Q: What does revPBE give for hcp Sn (space group P63/mmc) (remark: doubtful: it includes the strain energy of another functional's geometry)?
A: The energy relative to the β-tin structure is 19.10 meV/atom.